Calculated properties

Crystal  Space group  Method  Remark  Result
Bi4Al2Ba3  No. 15  r2SCAN+rVV10  -  formation enthalpy -0.76 eV/atom
Pt2ZnK2O6  No. 12  r²SCAN  -  per-atom electron population of the occupied O(2p) states 5.0; centre of gravity of the occupied O 2p states with respect to the top of the valence band -3.23 eV
IrMn2V  No. 225  r²SCAN  -  bare Drude plasma energy 3.03 eV; lowest plasmon frequency 15.47 eV; solar absorptance of an opaque sample 47 %; T_lum (film thickness 10 nm) 14 %; average interband dielectric loss factor ε″ over the 800–2500 nm band 22
ZnPt2Sc  No. 123  r²SCAN  -  Fermi-level density of states g(EF) in the presence of SOC 0.23 per eV per atom; SOC-corrected cohesive energy 4.95 eV/atom
C12H32Se2Si4  No. 2  r2SCAN+rVV10  -  mh* (∥ b) 2.4 m₀
AlCuGe2S6  No. 15  r²SCAN  -  Pugh ratio (K/G) 1.55; longitudinal sound velocity 3.97 km/s; transverse elastic wave velocity vt 2.34 km/s; Debye-averaged speed of sound 2.59 km/s; Debye temperature 275 K; minimum lattice contribution to the thermal conductivity 0.61 W/(m K)
NiLaSiH  No. 129  r²SCAN  -  CIELAB lightness L* 73; color coordinate a* 1; CIELAB b* 8; CIE 1976 a,b chroma 8
PuCsCl6  No. 163  r2SCAN+rVV10 shifted to the HSE06 gap  -  static refractive index n(0) 1.86; electronic part of the relative permittivity (εel) 3.45; refractive index at 589 nm 1.97; optical birefringence (λ → ∞) 0.017; double refraction for 589 nm light 0.023; photon energy at which the direct absorption coefficient reaches 1 μm⁻¹ 2.62 eV
C6H5Cl2N  P21/c  HSE  -  calculated minimum vertical gap between the valence and conduction bands 4.54 eV; calculated SOC-corrected band gap 4.46 eV
Au5IrMg6  No. 65  r²SCAN  -  reflectivity at 450 nm 74 %; reflectivity at 550 nm 76 %; reflectivity at 633 nm 78 %; reflectivity at 650 nm 78 %
MnSr2Te3  No. 62  HSE  -  calculated VBM–CBM gap 2.16 eV
NbLuO4  No. 12  r2SCAN shifted to the HSE06 gap  -  refractive index at 589 nm in a direction 29° from the a axis 1.97; refractive index nb at 589 nm 2.03; principal index of refraction at λ = 589 nm with vibration direction 46° from c 2.03
MnV3Nb2  No. 166  r²SCAN  -  maximum spin moment within an atomic sphere 0.83 Bohr magnetons
TiAs2O7  No. 14  r²SCAN  -  average Bader volume of Ti 6.8 Å^3; average Bader volume of As 7.7 Å^3; average Bader volume of O 16.0 Å^3
Sr4SbPO  No. 107  r2SCAN+rVV10  -  per-atom electron population of the occupied Sb(5s) states 1.8; centre of gravity of the occupied Sb 5s states with respect to the top of the valence band -7.92 eV; per-atom electron population of the occupied Sb(5p) states 5.0; centre of gravity of the occupied Sb 5p states with respect to the top of the valence band -1.04 eV; per-atom electron population of the occupied P(3p) states 4.9; centre of gravity of the occupied P 3p states with respect to the top of the valence band -0.99 eV
CdCu2Cs2Br6  No. 12  r2SCAN+rVV10  -  EFG tensor eigenvalue Vzz for Cs 1.31 ×10²¹ V/m²; η of the EFG at Cs 0.24; abs(CQ) for Cs 0.109 MHz; Cs NQR frequency ν_NQR (highest line) 0.023 MHz; EFG tensor eigenvalue Vzz for Cu 10.2 ×10²¹ V/m²; η of the EFG at Cu 0.02
Al3Pt2NiZrHf2  No. 38  r²SCAN  -  incompressibility 167 GPa
Ca2(OH)2IBr  Cm  HSE  -  calculated VBM–CBM gap 4.88 eV
NbHBr6  No. 2  r2SCAN+rVV10 shifted to the HSE06 gap  -  refractive index at 589 nm in a direction 37° from the a axis 2.34; refractive index n at 24° from [010] (λ = 589 nm) 2.84; principal index of refraction at λ = 589 nm with vibration direction 30° from c 3.02
Pt2Ca2Sr  No. 127  r²SCAN  -  bare Drude plasma energy 2.12 eV; minimum Drude plasma frequency over polarization directions 1.99 eV; lowest plasmon frequency 8.30 eV; Q_LSP (−ε′/ε″) at 633 nm 0.03; solar absorptance of an opaque sample 48 %; T_lum (film thickness 10 nm) 31 %
ZnLi4Br6  No. 9  r2SCAN+rVV10  -  average Bader volume of Li 4.1 Å^3; average Bader volume of Zn 13.2 Å^3; average Bader volume of Br 41.8 Å^3
Sc6In5Sn  Immm  r²SCAN  -  magnetic moment 0.00 μ_B/atom
TiPbTlBr6  No. 1  r2SCAN+U+rVV10  -  size of the spin moment per titanium atom with spin-orbit interaction included 0.87 Bohr magnetons; spin contribution to the total magnetic moment with SOC 1.00 μB per formula unit
Tl2Ho2USe6  C2/m  r2SCAN+rVV10  4f levels left out  calculated VBM–CBM gap 0.85 eV